Simulation summary

formula	case	method	remark	¹⁷O quadrupolar coupling constant C_Q [MHz]
low-density amorphous InGaZnO₄ (5.24 g/cm³)	O atom (bonded to 1 In and 3 Zn at 1.91 to 2.25 Å), defect-free, quenched sample 2	HSE06 on r2SCAN geometries	such values missed their lab check; a learned potential made the glass	2.07